Simulation summary

When gaseous Mo(CO)4(NH3)⁻ (doublet, anion of: amminetetracarbonylmolybdenum) is calculated with ωB97X-D3(BJ), the max. bond angle C-Mo-N is 174 deg.

We ran ωB97X-D3(BJ) on gaseous Mo(CO)4(NMe3)⁻ (doublet, anion of: tetracarbonyl(trimethylamine)molybdenum) and found that its max. bond angle C-Mo-N is 176 deg.